Formula & Symmetry & Case & Method & Remark & Result & lab value \\
\hline
BaSrCrTaO6 & F-43m & - & r2SCAN & not the ground state & largest single-site spin moment (m$_{max}$) 2.523 μB & - \\
ordered Zn$_{0.25}$Hg$_{0.75}$S & I$\bar{4}$2m, #121 & - & HSE06 & - & volumetric mass density 6.797 g/cm³; ⟨d$_{NN}$⟩ 2.436 Å; cell parameter a 5.797 Å; length of lattice vector c 11.57 Å; average distance from the Zn site to its 4 nearest neighbors 2.362 Å & - \\
CsPbSe$_3$ & P$\bar{1}$, #2 & - & rev-vdW-DF2 & doubtful: it includes the strain energy of another functional's geometry & ΔE$_f$ -0.5 eV atom⁻¹ & - \\
Ca2ThS4 & Cmmm & -1.5% uniaxial strain along [001] & LDA & - & computed energy gap 2.0 eV & - \\
Ni$_2$Al$_2$Ge & P$\bar{3}$m1, #164 & - & LDA & doubtful: it includes the strain energy of another functional's geometry & ΔE$_f$ -0.5 eV atom⁻¹ & - \\
ordered Mg$_{0.5}$Hg$_{0.5}$O & R$\bar{3}$m, #166 & under 12 GPa pressure & HSE06 & - & cell parameter a 3.075 Å; length of lattice vector c 17.87 Å; volumetric mass density 8.749 g/cm³; ⟨d$_{NN}$⟩ 1.980 Å; volume strain ε$_V$ -9.655 % & - \\
MgZn$_4$S$_3$Te$_2$ & Imm2, #44 & - & PET-OMat-S+D3(BJ) (machine-learned potential) & - & ΔE$_f$ -0.7 eV atom⁻¹ & - \\
HfGeO$_4$ & Pmmm, #47 & - & HSE06+BSE & - & refractive index n at 589 nm with electron-hole interaction 2.135 & - \\
Hf$_2$AlC & R$\bar{3}$m, #166 & - & r2SCAN & - & volumetric mass density 9.943 g/cm³; ⟨d$_{NN}$⟩ 2.446 Å; cell parameter a 3.263 Å; length of lattice vector c 21.51 Å; average distance from the Al site to its 12 nearest neighbors 3.132 Å & Hf2AlC (P63/mmc): density 9.94 g/cm³ (theoretical density from lattice parameters) \\
ZrNiGeSi & Pmn2$_1$, #31 & - & HSE12s & - & volume per atom 15 Å³ per atom & - \\
MoCuNi$_2$ & Pmm2, #25 & - & r2SCAN & - & bulk resistivity at room temperature 35 μΩ cm & - \\
Mg$_2$TiO$_4$ & C2/m, #12 & - & PET-OMAD-S (machine-learned potential) & - & volume per atom 12 Å³ per atom & - \\
B2 MnPd & Pm-3m & +1% biaxial strain in the (110) plane & r2SCAN+rVV10 & not the ground state & net magnetization 2.3 μB/atom & - \\
LiHfPtAl & F-43m & on the lattice of LiHfPtIn & evGW@r2SCAN & - & computed direct band gap 2.353 eV & - \\
B$_2$Al$_2$NAs$_2$P & P1, #1 & - & PBEsol & - & bulk modulus 130 GPa & - \\
Hf$_2$ZrRh & P4/mmm, #123 & - & SevenNet-0 (machine-learned potential) & - & bulk modulus 112 GPa & - \\